Simulation summary

rhombohedral RbIF$_6$ in R$\bar{3}$m, No. 166 / r2SCAN (remark: doubtful) / direction-averaged hole mass m$_h$ (harmonic mean) 4.254 m_e
monoclinic SbCl$_5$ in P2$_1$/c, No. 14, at 3 GPa / r2SCAN+D3(BJ) (remark: doubtful) / conduction-band effective mass 2.27 m_e
monoclinic NbP$_2$ in C2/m, No. 12, +1% biaxial strain in the (001) plane / HSE06 (remark: doubtful: the cell isn't fully relaxed) / average volume per atom 16 Å3/atom
tetragonal Sr$_2$Au$_3$AlGe$_4$ in P$\bar{4}$m2, No. 115 / PBEsol / DOS within ~0.2 eV of E$_F$ 0.305 states/eV per atom